Relaxed structures from a DFT study of SiH(NMe2)3 adsorbed on GaN(0001), with OH on three in four of the top Ga atoms and H2O on the rest

They can include metastable forms and reference structures, such as a clean host or a free molecule. Learned potentials proposed many of the starting structures, and made any amorphous part.

A slab (C6Ga48H43N51O12Si), relaxed in r2SCAN+rVV10 with the first 57 atoms held:
161
Lattice="11.0056 0 0 -5.5028 9.5311 0 0 0 33" pbc="T T F"
H 1.828 0.011 5
H -0.904 1.588 5.001
H 1.827 3.166 5.001
H 7.331 3.188 5
H 4.599 4.765 5.001
H 7.33 6.343 5
H 1.828 6.365 5.001
H -0.904 7.942 5.001
H 1.827 9.52 5.001
N 7.339 0.003 6.021
N 4.586 1.588 5.954
N 10.085 1.588 6.021
N 1.836 3.18 6.021
N 7.339 3.174 6.02
N -0.917 4.766 5.954
N 4.582 4.765 6.021
N -3.667 6.357 6.02
N 1.836 6.351 6.021
N -0.921 7.942 6.021
N 4.586 7.942 5.954
N -3.667 9.528 6.02
Ga 3.708 0.068 6.604
Ga 0.917 1.588 6.64
Ga 6.341 1.589 6.604
Ga 3.708 3.109 6.604
Ga -1.795 3.245 6.604
Ga 0.839 4.766 6.604
Ga 6.42 4.765 6.64
Ga -1.795 6.286 6.604
Ga 3.708 6.422 6.604
Ga 0.917 7.942 6.64
Ga 6.342 7.943 6.604
Ga 3.708 9.463 6.603
N 3.668 0 8.56
N 9.171 0 8.56
N 0.917 1.589 8.56
N 6.42 1.589 8.56
N -1.834 3.177 8.56
N 3.668 3.177 8.56
N 0.917 4.766 8.56
N 6.42 4.766 8.56
N -1.834 6.354 8.56
N 3.668 6.354 8.56
N -4.586 7.943 8.56
N 0.917 7.943 8.56
Ga 1.834 0 9.198
Ga 7.337 0 9.198
Ga -0.917 1.589 9.198
Ga 4.586 1.589 9.198
Ga 1.834 3.177 9.198
Ga 7.337 3.177 9.198
Ga -0.917 4.766 9.198
Ga 4.586 4.766 9.198
Ga -3.668 6.354 9.198
Ga 1.834 6.354 9.198
Ga -0.917 7.943 9.198
Ga 4.586 7.943 9.198
N -0.914 1.6 11.132
N 1.834 3.173 11.143
N 7.336 3.163 11.145
N -0.917 4.774 11.141
N 4.585 4.77 11.141
N 7.338 6.34 11.132
N 1.827 6.358 11.144
N -0.912 7.94 11.146
N 4.585 7.954 11.136
N -3.669 9.526 11.129
N 4.59 1.592 11.153
N 1.822 9.527 11.152
Ga 9.167 0.02 11.772
Ga 0.917 1.576 11.778
Ga 6.418 1.582 11.828
Ga -1.831 3.189 11.792
Ga 3.669 3.179 11.784
Ga 0.912 4.765 11.787
Ga 6.426 4.753 11.781
Ga -1.839 6.356 11.802
Ga 3.664 6.369 11.767
Ga -4.579 7.931 11.767
Ga 0.913 7.939 11.824
Ga -1.837 9.528 11.784
N 3.656 0 13.712
N 9.178 0.037 13.705
N 0.928 1.567 13.71
N -1.828 3.199 13.727
N 3.666 3.199 13.749
N 6.418 4.735 13.713
N 0.919 4.756 13.733
N -1.856 6.355 13.745
N 3.675 6.388 13.713
N 6.426 7.919 13.698
N 6.41 1.571 13.806
N 0.913 7.924 13.784
Ga 1.821 3.164 14.304
Ga 4.596 4.789 14.284
Ga 4.601 7.98 14.266
Ga -0.903 1.619 14.367
Ga 4.553 1.578 14.388
Ga 7.356 3.169 14.397
Ga -0.917 4.779 14.403
Ga 1.848 6.335 14.393
Ga 7.317 6.338 14.386
Ga -0.947 7.948 14.393
Ga -3.669 9.51 14.369
Ga 1.858 9.508 14.415
O 4.174 1.648 16.193
O -0.61 1.795 16.175
O 1.867 2.866 16.224
O 7.627 3.355 16.21
O -0.691 5.069 16.203
O 4.587 5.053 16.204
O 2.177 6.065 16.191
O 6.962 6.204 16.201
O -1.119 8.195 16.201
O 4.694 8.229 16.184
O -3.946 9.355 16.192
O 2.332 9.422 16.189
H 2.691 2.292 16.397
H 3.705 5.507 16.415
H 5.394 5.633 16.396
H 5.569 8.722 16.374
H 3.883 8.775 16.417
H 1.028 2.377 16.456
H 7.357 5.364 16.495
H -3.269 8.758 16.548
H 4.246 0.76 16.579
H 9.58 2.071 16.615
H 1.433 5.583 16.584
H 7.025 2.817 16.743
H -1.256 4.488 16.724
H -1.007 7.348 16.654
H 1.663 9.138 16.829
H 6.375 1.707 17.961
H 0.473 7.034 18.256
H 2.803 7.537 18.281
H 4.31 2.603 18.558
H 7.946 3.293 18.767
H -0.696 8.156 18.978
H 3.391 9.032 19.037
C 0.3 7.731 19.085
C 2.654 8.233 19.114
N 1.305 8.78 19.081
Si 6.464 0.93 19.224
H 2.963 1.725 19.29
C 3.969 2.124 19.476
H -1.559 2.88 19.611
C 8.353 2.929 19.712
N 4.877 1.06 19.861
N 7.807 1.628 20.034
H 0.336 7.146 20.015
H 2.84 7.681 20.046
H 3.881 2.89 20.26
H 8.127 3.674 20.488
H -2.004 9.452 20.979
C 4.481 0.401 21.088
H 9.393 0.974 21.262
C 8.302 1.104 21.289
H -0.301 9.159 21.359
H 7.857 0.13 21.499
H 4.411 1.109 21.926
H 8.069 1.772 22.13

A slab (C6Ga48H43N51O12Si), relaxed in r2SCAN+rVV10 with the first 57 atoms held:
161
Lattice="11.0056 0 0 -5.5028 9.5311 0 0 0 33" pbc="T T F"
H 1.828 0.011 5
H -0.904 1.588 5.001
H 1.827 3.166 5.001
H 7.331 3.188 5
H 4.599 4.765 5.001
H 7.33 6.343 5
H 1.828 6.365 5.001
H -0.904 7.942 5.001
H 1.827 9.52 5.001
N 7.339 0.003 6.021
N 4.586 1.588 5.954
N 10.085 1.588 6.021
N 1.836 3.18 6.021
N 7.339 3.174 6.02
N -0.917 4.766 5.954
N 4.582 4.765 6.021
N -3.667 6.357 6.02
N 1.836 6.351 6.021
N -0.921 7.942 6.021
N 4.586 7.942 5.954
N -3.667 9.528 6.02
Ga 3.708 0.068 6.604
Ga 0.917 1.588 6.64
Ga 6.341 1.589 6.604
Ga 3.708 3.109 6.604
Ga -1.795 3.245 6.604
Ga 0.839 4.766 6.604
Ga 6.42 4.765 6.64
Ga -1.795 6.286 6.604
Ga 3.708 6.422 6.604
Ga 0.917 7.942 6.64
Ga 6.342 7.943 6.604
Ga 3.708 9.463 6.603
N 3.668 0 8.56
N 9.171 0 8.56
N 0.917 1.589 8.56
N 6.42 1.589 8.56
N -1.834 3.177 8.56
N 3.668 3.177 8.56
N 0.917 4.766 8.56
N 6.42 4.766 8.56
N -1.834 6.354 8.56
N 3.668 6.354 8.56
N -4.586 7.943 8.56
N 0.917 7.943 8.56
Ga 1.834 0 9.198
Ga 7.337 0 9.198
Ga -0.917 1.589 9.198
Ga 4.586 1.589 9.198
Ga 1.834 3.177 9.198
Ga 7.337 3.177 9.198
Ga -0.917 4.766 9.198
Ga 4.586 4.766 9.198
Ga -3.668 6.354 9.198
Ga 1.834 6.354 9.198
Ga -0.917 7.943 9.198
Ga 4.586 7.943 9.198
N -0.913 1.601 11.132
N 1.835 3.173 11.146
N 7.334 3.162 11.14
N -0.916 4.774 11.143
N 4.589 4.769 11.14
N 7.341 6.343 11.133
N 1.828 6.355 11.145
N -0.911 7.944 11.145
N 4.586 7.955 11.136
N -3.669 9.528 11.132
N 1.826 9.524 11.149
N 4.588 1.592 11.151
Ga 3.665 0 11.788
Ga 9.169 0.02 11.774
Ga 0.916 1.578 11.783
Ga 6.418 1.578 11.819
Ga -1.836 3.188 11.789
Ga 3.672 3.18 11.784
Ga 0.913 4.763 11.794
Ga 6.43 4.753 11.781
Ga -1.834 6.36 11.799
Ga 3.667 6.367 11.763
Ga -4.579 7.932 11.769
Ga 0.915 7.937 11.821
N 3.653 0.004 13.72
N 9.18 0.038 13.709
N 0.924 1.572 13.72
N -1.839 3.199 13.718
N 6.429 4.737 13.712
N 0.919 4.751 13.749
N -1.845 6.368 13.742
N 3.683 6.383 13.704
N 6.426 7.919 13.704
N 6.411 1.56 13.785
N 3.674 3.201 13.752
N 0.916 7.918 13.778
Ga 1.829 3.162 14.312
Ga 4.609 4.793 14.284
Ga 4.598 7.977 14.268
Ga -0.909 1.628 14.37
Ga 4.566 1.58 14.381
Ga 7.351 3.158 14.402
Ga -0.933 4.779 14.394
Ga 1.857 6.333 14.391
Ga 7.332 6.337 14.376
Ga -0.938 7.954 14.397
Ga -3.674 9.511 14.371
Ga 1.856 9.504 14.409
O 4.256 1.667 16.208
O -0.69 1.875 16.18
O 1.952 2.838 16.233
O 7.533 3.178 16.223
O -0.91 5.077 16.197
O 4.701 5.061 16.197
O 2.311 6.121 16.161
O 7.019 6.245 16.203
O 4.672 8.231 16.189
O -1.065 8.251 16.204
O -3.962 9.406 16.198
O 2.29 9.369 16.194
H 2.821 2.305 16.384
H 3.859 5.55 16.441
H 5.554 5.599 16.374
H 3.831 8.74 16.413
H 5.517 8.756 16.386
H 1.175 2.296 16.502
H 4.301 0.764 16.566
H 9.449 2.074 16.567
H 7.606 5.564 16.567
H -3.318 8.783 16.569
H 6.756 2.807 16.659
H -0.873 4.24 16.675
H 1.564 5.907 16.734
H -0.935 7.436 16.708
H 1.631 8.951 16.765
H 0.412 6.602 17.962
H 6.391 1.158 18.185
H -1.783 6.142 18.442
H 8.597 0.281 18.537
H 1.567 4.722 18.699
H 4.988 0.33 18.884
C 6.039 0.572 19.042
H -2.927 7.366 19.013
Si 0.624 7.318 19.246
N 1.319 8.888 19.185
C -2.09 6.722 19.315
H 3.309 8.235 19.319
C 2.737 9.162 19.344
H 3.089 4.751 19.597
C 2.01 4.941 19.672
N -0.981 7.508 19.818
H 6.118 1.209 19.934
H -2.467 6.019 20.071
N 1.75 6.311 20.059
H 8.446 0.141 20.296
H 1.596 4.225 20.396
H -2.129 8.963 20.824
C -1.308 8.257 21.011
H -0.444 8.833 21.35
H 3.364 6.516 21.401
C 2.273 6.639 21.368
H 2.047 7.676 21.622
H -1.621 7.598 21.833
H 1.845 5.996 22.15

A slab (C6Ga48H43N51O12Si), relaxed in r2SCAN+rVV10 with the first 57 atoms held:
161
Lattice="11.0056 0 0 -5.5028 9.5311 0 0 0 33" pbc="T T F"
H 1.828 0.011 5
H -0.904 1.588 5.001
H 1.827 3.166 5.001
H 7.331 3.188 5
H 4.599 4.765 5.001
H 7.33 6.343 5
H 1.828 6.365 5.001
H -0.904 7.942 5.001
H 1.827 9.52 5.001
N 7.339 0.003 6.021
N 4.586 1.588 5.954
N 10.085 1.588 6.021
N 1.836 3.18 6.021
N 7.339 3.174 6.02
N -0.917 4.766 5.954
N 4.582 4.765 6.021
N -3.667 6.357 6.02
N 1.836 6.351 6.021
N -0.921 7.942 6.021
N 4.586 7.942 5.954
N -3.667 9.528 6.02
Ga 3.708 0.068 6.604
Ga 0.917 1.588 6.64
Ga 6.341 1.589 6.604
Ga 3.708 3.109 6.604
Ga -1.795 3.245 6.604
Ga 0.839 4.766 6.604
Ga 6.42 4.765 6.64
Ga -1.795 6.286 6.604
Ga 3.708 6.422 6.604
Ga 0.917 7.942 6.64
Ga 6.342 7.943 6.604
Ga 3.708 9.463 6.603
N 3.668 0 8.56
N 9.171 0 8.56
N 0.917 1.589 8.56
N 6.42 1.589 8.56
N -1.834 3.177 8.56
N 3.668 3.177 8.56
N 0.917 4.766 8.56
N 6.42 4.766 8.56
N -1.834 6.354 8.56
N 3.668 6.354 8.56
N -4.586 7.943 8.56
N 0.917 7.943 8.56
Ga 1.834 0 9.198
Ga 7.337 0 9.198
Ga -0.917 1.589 9.198
Ga 4.586 1.589 9.198
Ga 1.834 3.177 9.198
Ga 7.337 3.177 9.198
Ga -0.917 4.766 9.198
Ga 4.586 4.766 9.198
Ga -3.668 6.354 9.198
Ga 1.834 6.354 9.198
Ga -0.917 7.943 9.198
Ga 4.586 7.943 9.198
N -0.914 1.601 11.132
N 1.836 3.173 11.142
N 7.337 3.163 11.144
N -0.916 4.773 11.141
N 4.586 4.77 11.142
N 7.338 6.34 11.132
N 1.827 6.359 11.145
N -0.912 7.94 11.146
N 4.586 7.954 11.135
N -3.668 9.525 11.128
N 4.591 1.592 11.152
N 1.823 9.525 11.152
Ga 9.168 0.02 11.772
Ga 0.917 1.576 11.777
Ga 6.42 1.582 11.825
Ga -1.831 3.189 11.793
Ga 3.671 3.178 11.784
Ga 0.914 4.764 11.787
Ga 6.428 4.752 11.783
Ga -1.838 6.355 11.801
Ga 3.665 6.369 11.766
Ga -4.578 7.93 11.767
Ga 0.912 7.939 11.826
Ga -1.836 9.529 11.784
N 3.656 0.002 13.711
N 9.178 0.037 13.704
N 0.929 1.567 13.707
N -1.828 3.2 13.729
N 6.421 4.733 13.715
N 0.923 4.754 13.734
N -1.855 6.353 13.742
N 3.678 6.388 13.711
N 6.427 7.918 13.699
N 6.415 1.57 13.799
N 3.67 3.197 13.75
N 0.91 7.923 13.79
Ga 1.824 3.161 14.303
Ga 4.598 4.789 14.284
Ga 4.601 7.982 14.266
Ga -0.9 1.62 14.365
Ga 4.561 1.576 14.386
Ga 7.357 3.165 14.402
Ga -0.914 4.779 14.4
Ga 1.851 6.334 14.391
Ga 7.32 6.337 14.386
Ga -0.953 7.947 14.395
Ga -3.669 9.51 14.366
Ga 1.859 9.509 14.416
O 4.221 1.639 16.2
O -0.62 1.792 16.173
O 1.886 2.852 16.223
O 7.621 3.31 16.222
O -0.694 5.073 16.198
O 4.604 5.056 16.201
O 2.206 6.09 16.186
O 6.963 6.205 16.202
O -1.189 8.203 16.195
O 4.71 8.245 16.181
O -3.948 9.364 16.191
O 2.284 9.432 16.205
H 2.711 2.286 16.399
H 3.729 5.516 16.418
H 5.421 5.63 16.388
H 5.595 8.736 16.365
H 3.912 8.794 16.426
H 1.053 2.357 16.463
H 7.38 5.384 16.514
H -3.26 8.778 16.546
H 4.305 0.743 16.57
H 9.57 2.086 16.602
H 1.452 5.662 16.619
H 6.977 2.808 16.736
H -1.252 4.491 16.726
H -1.022 7.384 16.68
H 1.643 8.945 16.743
H 0.811 7.839 17.96
H 5.4 2.277 18.343
H 3.056 7.597 18.417
H 3.337 1.101 18.575
H -0.076 5.804 18.654
H 6.901 1.603 19.024
H 4.067 8.915 19.039
C 5.83 1.724 19.189
N 5.192 0.427 19.326
C 3.308 8.168 19.312
Si 0.544 8.473 19.282
C 3.747 0.526 19.414
H -2.207 9.066 19.402
H -1.526 5.552 19.634
C -0.492 5.924 19.655
N 2.126 8.802 19.858
H 3.771 7.479 20.033
H 5.689 2.338 20.091
N -0.459 7.314 20.057
H 3.436 1.037 20.337
H 0.075 5.278 20.342
H 8.618 0.803 20.918
C 2.384 9.53 21.081
H -2.069 7.235 21.415
C -1.012 7.53 21.377
H 6.969 0.454 21.456
H -0.95 8.585 21.65
H 2.786 8.876 21.868
H -0.48 6.949 22.144

A slab (C6Ga48H43N51O12Si), relaxed in r2SCAN+rVV10 with the first 57 atoms held:
161
Lattice="11.0056 0 0 -5.5028 9.5311 0 0 0 33" pbc="T T F"
H 1.828 0.011 5
H -0.904 1.588 5.001
H 1.827 3.166 5.001
H 7.331 3.188 5
H 4.599 4.765 5.001
H 7.33 6.343 5
H 1.828 6.365 5.001
H -0.904 7.942 5.001
H 1.827 9.52 5.001
N 7.339 0.003 6.021
N 4.586 1.588 5.954
N 10.085 1.588 6.021
N 1.836 3.18 6.021
N 7.339 3.174 6.02
N -0.917 4.766 5.954
N 4.582 4.765 6.021
N -3.667 6.357 6.02
N 1.836 6.351 6.021
N -0.921 7.942 6.021
N 4.586 7.942 5.954
N -3.667 9.528 6.02
Ga 3.708 0.068 6.604
Ga 0.917 1.588 6.64
Ga 6.341 1.589 6.604
Ga 3.708 3.109 6.604
Ga -1.795 3.245 6.604
Ga 0.839 4.766 6.604
Ga 6.42 4.765 6.64
Ga -1.795 6.286 6.604
Ga 3.708 6.422 6.604
Ga 0.917 7.942 6.64
Ga 6.342 7.943 6.604
Ga 3.708 9.463 6.603
N 3.668 0 8.56
N 9.171 0 8.56
N 0.917 1.589 8.56
N 6.42 1.589 8.56
N -1.834 3.177 8.56
N 3.668 3.177 8.56
N 0.917 4.766 8.56
N 6.42 4.766 8.56
N -1.834 6.354 8.56
N 3.668 6.354 8.56
N -4.586 7.943 8.56
N 0.917 7.943 8.56
Ga 1.834 0 9.198
Ga 7.337 0 9.198
Ga -0.917 1.589 9.198
Ga 4.586 1.589 9.198
Ga 1.834 3.177 9.198
Ga 7.337 3.177 9.198
Ga -0.917 4.766 9.198
Ga 4.586 4.766 9.198
Ga -3.668 6.354 9.198
Ga 1.834 6.354 9.198
Ga -0.917 7.943 9.198
Ga 4.586 7.943 9.198
N -0.913 1.603 11.132
N 1.836 3.174 11.143
N 7.336 3.161 11.145
N -0.918 4.772 11.142
N 4.586 4.769 11.143
N 7.338 6.34 11.132
N 1.826 6.356 11.141
N -0.914 7.941 11.143
N 4.584 7.956 11.134
N -3.665 9.526 11.129
N 7.325 -0.001 11.153
N 4.592 1.591 11.157
Ga 9.168 0.022 11.771
Ga 0.919 1.576 11.777
Ga 6.42 1.585 11.837
Ga -1.834 3.189 11.797
Ga 3.67 3.178 11.786
Ga 6.428 4.75 11.782
Ga 0.912 4.764 11.788
Ga -1.837 6.357 11.8
Ga 3.663 6.369 11.761
Ga -4.58 7.933 11.762
Ga 0.912 7.939 11.815
Ga -1.834 9.528 11.79
N 9.18 0.041 13.705
N 0.933 1.566 13.707
N -1.834 3.2 13.731
N 6.42 4.731 13.715
N 0.919 4.755 13.736
N -1.853 6.358 13.741
N 3.671 6.391 13.705
N 6.423 7.922 13.691
N -1.843 9.527 13.723
N 6.415 1.574 13.823
N 3.669 3.198 13.754
N 0.913 7.921 13.765
Ga 1.822 3.163 14.305
Ga 4.596 4.795 14.273
Ga 4.599 7.981 14.262
Ga -0.898 1.624 14.359
Ga 4.556 1.578 14.401
Ga 7.355 3.171 14.436
Ga -0.919 4.779 14.403
Ga 1.846 6.337 14.388
Ga 7.318 6.34 14.365
Ga -0.938 7.943 14.398
Ga -3.669 9.507 14.368
Ga 1.858 9.5 14.403
O 4.165 1.643 16.204
O -0.623 1.794 16.171
O 1.846 2.867 16.224
O 7.69 3.401 16.23
O -0.71 5.054 16.207
O 4.618 5.103 16.179
O 2.165 6.118 16.194
O 6.969 6.244 16.182
O -1.022 8.152 16.219
O 4.689 8.222 16.182
O 2.247 9.295 16.196
O -3.958 9.358 16.191
H 2.658 2.286 16.407
H 0.993 2.386 16.443
H 3.753 5.557 16.415
H 5.44 5.674 16.364
H 3.865 8.742 16.419
H 5.553 8.733 16.374
H 7.385 5.421 16.497
H 4.248 0.755 16.587
H 9.607 2.213 16.572
H 1.428 5.638 16.602
H -0.965 7.28 16.636
H -3.318 8.729 16.558
H 1.634 8.678 16.616
H -1.373 4.549 16.694
H 7.097 3.018 16.906
H 6.081 0.494 18.098
H 8.378 1.205 18.056
H 4.352 3.231 18.113
H -2.502 5.762 18.546
H 3.37 4.621 18.575
H 8.852 2.771 18.754
H 6.75 5.934 18.765
C 8.213 1.896 18.885
N 6.801 2.298 18.909
C 5.963 1.099 19
C 3.92 3.754 18.964
H 4.91 1.364 19.09
C -3.306 5.852 19.294
H 3.18 3.099 19.45
H 8.518 1.385 19.813
H -3.136 6.792 19.836
H 6.235 0.476 19.865
N 4.948 4.195 19.882
Si 6.487 3.502 20.141
N 7.673 4.731 20.206
H -1.237 4.455 20.382
H 4.011 5.991 20.456
C 4.438 5.087 20.909
C -2.131 4.614 21.003
H 6.611 2.825 21.471
H 3.652 4.612 21.512
H 5.242 5.398 21.579
H -1.963 5.525 21.591
H 8.792 3.774 21.695

A slab (C6Ga48H43N51O12Si), relaxed in r2SCAN+rVV10 with the first 57 atoms held:
161
Lattice="11.0056 0 0 -5.5028 9.5311 0 0 0 33" pbc="T T F"
H 1.828 0.011 5
H -0.904 1.588 5.001
H 1.827 3.166 5.001
H 7.331 3.188 5
H 4.599 4.765 5.001
H 7.33 6.343 5
H 1.828 6.365 5.001
H -0.904 7.942 5.001
H 1.827 9.52 5.001
N 7.339 0.003 6.021
N 4.586 1.588 5.954
N 10.085 1.588 6.021
N 1.836 3.18 6.021
N 7.339 3.174 6.02
N -0.917 4.766 5.954
N 4.582 4.765 6.021
N -3.667 6.357 6.02
N 1.836 6.351 6.021
N -0.921 7.942 6.021
N 4.586 7.942 5.954
N -3.667 9.528 6.02
Ga 3.708 0.068 6.604
Ga 0.917 1.588 6.64
Ga 6.341 1.589 6.604
Ga 3.708 3.109 6.604
Ga -1.795 3.245 6.604
Ga 0.839 4.766 6.604
Ga 6.42 4.765 6.64
Ga -1.795 6.286 6.604
Ga 3.708 6.422 6.604
Ga 0.917 7.942 6.64
Ga 6.342 7.943 6.604
Ga 3.708 9.463 6.603
N 3.668 0 8.56
N 9.171 0 8.56
N 0.917 1.589 8.56
N 6.42 1.589 8.56
N -1.834 3.177 8.56
N 3.668 3.177 8.56
N 0.917 4.766 8.56
N 6.42 4.766 8.56
N -1.834 6.354 8.56
N 3.668 6.354 8.56
N -4.586 7.943 8.56
N 0.917 7.943 8.56
Ga 1.834 0 9.198
Ga 7.337 0 9.198
Ga -0.917 1.589 9.198
Ga 4.586 1.589 9.198
Ga 1.834 3.177 9.198
Ga 7.337 3.177 9.198
Ga -0.917 4.766 9.198
Ga 4.586 4.766 9.198
Ga -3.668 6.354 9.198
Ga 1.834 6.354 9.198
Ga -0.917 7.943 9.198
Ga 4.586 7.943 9.198
N -0.917 1.601 11.133
N 7.338 3.164 11.135
N -0.916 4.773 11.142
N 4.589 4.766 11.146
N 7.341 6.335 11.132
N 1.827 6.357 11.147
N -0.916 7.944 11.145
N 4.585 7.95 11.139
N -3.667 9.526 11.132
N 1.827 9.53 11.146
N 4.591 1.595 11.152
N 1.836 3.174 11.152
Ga 3.671 0.005 11.782
Ga 9.166 0.021 11.763
Ga 0.91 1.576 11.769
Ga 6.428 1.596 11.842
Ga 3.677 3.177 11.784
Ga 9.158 3.191 11.818
Ga 6.438 4.737 11.811
Ga 0.908 4.766 11.788
Ga -1.837 6.353 11.793
Ga 3.667 6.361 11.763
Ga -4.575 7.924 11.756
Ga 0.912 7.948 11.805
N 3.653 0.006 13.723
N 9.179 0.034 13.709
N 0.929 1.562 13.713
N -1.823 3.203 13.736
N 6.426 4.734 13.728
N -1.848 6.359 13.744
N 3.669 6.384 13.722
N 6.429 7.918 13.693
N 6.411 1.565 13.787
N 3.675 3.194 13.776
N 0.928 4.76 13.754
N 0.907 7.93 13.76
Ga 4.603 7.978 14.24
Ga -0.916 1.637 14.329
Ga 1.826 3.158 14.272
Ga 4.623 4.792 14.273
Ga -3.673 9.503 14.338
Ga 7.344 0.003 14.372
Ga 4.594 1.58 14.371
Ga -0.938 4.772 14.386
Ga 7.316 6.315 14.352
Ga 1.84 6.352 14.362
Ga -0.944 7.95 14.369
Ga 7.356 3.152 14.81
O 4.188 1.486 16.222
O -0.663 1.8 16.187
O 1.813 2.844 16.233
O -0.781 5.118 16.217
O 4.633 5.128 16.214
O 7 6.293 16.207
O 2.081 6.354 16.219
O -1.16 8.113 16.202
O 4.759 8.269 16.176
O 2.145 9.246 16.208
O -3.95 9.353 16.191
H 5.685 8.754 16.31
H 4.116 0.535 16.431
H 2.588 2.244 16.418
H 0.962 2.351 16.42
H 5.497 5.642 16.387
H 1.936 8.302 16.363
H 4.016 8.879 16.391
H 9.514 2.177 16.518
H 3.836 5.659 16.454
H -3.342 8.661 16.5
H 7.584 5.609 16.565
H 1.316 5.886 16.589
H -1.12 7.225 16.587
H -0.667 4.293 16.701
H 4.812 2.133 17.488
H 7.103 0.559 17.607
H 8.092 3.117 17.732
H 0.946 8.039 18.309
O 5.054 2.49 18.403
H -0.428 9.139 18.451
H 8.29 4.648 18.555
N 6.976 0.525 18.656
C 8.363 3.562 18.697
H 3.141 8.77 18.726
H 9.033 0.962 18.893
H -1.592 3.33 18.929
C 0.553 8.897 18.854
C 8.329 0.183 19.171
Si 6.191 2.055 19.419
N 7.465 3.121 19.75
H 0.484 8.672 19.916
H 3.548 1.599 20.125
H 8.294 0.084 20.255
H 7.412 5.011 20.675
N 5.495 1.561 20.893
C 7.543 3.953 20.936
C 4.08 1.257 21.011
H 3.907 0.178 21.128
H 8.52 3.851 21.427
H 6.766 3.685 21.65
H 7.309 1.397 21.939
H 3.653 1.758 21.889
C 6.256 1.134 22.046
H 6.188 0.046 22.201
H 5.883 1.612 22.962

A slab (Ga48H24N48O12), relaxed in r2SCAN+rVV10 with the first 57 atoms held:
132
Lattice="11.0056 0 0 -5.5028 9.5311 0 0 0 29" pbc="T T F"
H 1.828 0.011 5
H -0.904 1.588 5.001
H 1.827 3.166 5.001
H 7.331 3.188 5
H 4.599 4.765 5.001
H 7.33 6.343 5
H 1.828 6.365 5.001
H -0.904 7.942 5.001
H 1.827 9.52 5.001
N 7.339 0.003 6.021
N 4.586 1.588 5.954
N 10.085 1.588 6.021
N 1.836 3.18 6.021
N 7.339 3.174 6.02
N -0.917 4.766 5.954
N 4.582 4.765 6.021
N -3.667 6.357 6.02
N 1.836 6.351 6.021
N -0.921 7.942 6.021
N 4.586 7.942 5.954
N -3.667 9.528 6.02
Ga 3.708 0.068 6.604
Ga 0.917 1.588 6.64
Ga 6.341 1.589 6.604
Ga 3.708 3.109 6.604
Ga -1.795 3.245 6.604
Ga 0.839 4.766 6.604
Ga 6.42 4.765 6.64
Ga -1.795 6.286 6.604
Ga 3.708 6.422 6.604
Ga 0.917 7.942 6.64
Ga 6.342 7.943 6.604
Ga 3.708 9.463 6.603
N 3.668 0 8.56
N 9.171 0 8.56
N 0.917 1.589 8.56
N 6.42 1.589 8.56
N -1.834 3.177 8.56
N 3.668 3.177 8.56
N 0.917 4.766 8.56
N 6.42 4.766 8.56
N -1.834 6.354 8.56
N 3.668 6.354 8.56
N -4.586 7.943 8.56
N 0.917 7.943 8.56
Ga 1.834 0 9.198
Ga 7.337 0 9.198
Ga -0.917 1.589 9.198
Ga 4.586 1.589 9.198
Ga 1.834 3.177 9.198
Ga 7.337 3.177 9.198
Ga -0.917 4.766 9.198
Ga 4.586 4.766 9.198
Ga -3.668 6.354 9.198
Ga 1.834 6.354 9.198
Ga -0.917 7.943 9.198
Ga 4.586 7.943 9.198
N -0.913 1.602 11.133
N 1.836 3.173 11.143
N 7.336 3.163 11.144
N -0.916 4.774 11.142
N 4.586 4.769 11.142
N 7.339 6.341 11.133
N 1.828 6.356 11.142
N -0.913 7.942 11.144
N 4.585 7.955 11.136
N -3.667 9.526 11.131
N 1.824 9.527 11.149
N 4.589 1.591 11.153
Ga 9.168 0.021 11.771
Ga 0.918 1.576 11.779
Ga 6.418 1.582 11.824
Ga -1.832 3.19 11.792
Ga 3.671 3.178 11.786
Ga 0.914 4.764 11.788
Ga 6.427 4.753 11.782
Ga -1.837 6.358 11.802
Ga 3.664 6.368 11.765
Ga -4.579 7.932 11.768
Ga 0.914 7.938 11.817
Ga -1.835 9.528 11.791
N 9.179 0.04 13.706
N 0.929 1.567 13.712
N -1.83 3.203 13.728
N 6.42 4.736 13.715
N 0.922 4.754 13.735
N -1.852 6.359 13.745
N 3.676 6.388 13.709
N 6.424 7.919 13.701
N -1.844 9.53 13.724
N 6.412 1.569 13.797
N 3.671 3.198 13.753
N 0.917 7.922 13.768
Ga 1.825 3.162 14.304
Ga 4.598 4.793 14.284
Ga 4.599 7.981 14.265
Ga -0.902 1.624 14.364
Ga 4.561 1.578 14.394
Ga 7.355 3.165 14.399
Ga -0.918 4.781 14.401
Ga 1.848 6.336 14.388
Ga 7.321 6.337 14.381
Ga -0.936 7.946 14.399
Ga -3.67 9.508 14.373
Ga 1.857 9.506 14.404
O 4.23 1.658 16.211
O -0.64 1.805 16.173
O 1.898 2.857 16.225
O 7.607 3.291 16.218
O -0.72 5.093 16.2
O 4.602 5.073 16.2
O 2.19 6.103 16.187
O 6.974 6.232 16.199
O -1.018 8.164 16.216
O 4.665 8.231 16.187
O -3.957 9.372 16.194
O 2.246 9.372 16.202
H 2.735 2.304 16.404
H 3.729 5.535 16.421
H 5.417 5.641 16.393
H 3.839 8.749 16.424
H 5.52 8.744 16.387
H 1.079 2.355 16.477
H 7.42 5.437 16.534
H 4.281 0.765 16.587
H 9.537 2.065 16.599
H 1.442 5.657 16.61
H -0.976 7.295 16.641
H -3.32 8.743 16.566
H 6.91 2.855 16.722
H -1.158 4.421 16.733
H 1.571 8.875 16.68
